First-principles data

According to hybrid DFT (HSE06), PtRh2Cd in Cmmm has an E_form of -0.1 eV atom⁻¹. According to DFT (r2SCAN), Ba3As2P in P-62m has a minimum optical phonon frequency ω_min at the Γ point (imaginary modes negative) of 70.46 cm^-1, a lattice thermal conductivity (κxx + κyy + κzz)/3 at 300 K of 2.411 W m⁻¹ K⁻¹, a 300 K lattice thermal conductivity (LTC) transverse to the c axis of 2.403 W m⁻¹ K⁻¹, a c-axis phonon thermal conductivity κph at T = 300 K of 2.425 W m⁻¹ K⁻¹ and a Tr(κL)/3 at 300 K with zero isotopic mass variance of 2.417 W m⁻¹ K⁻¹.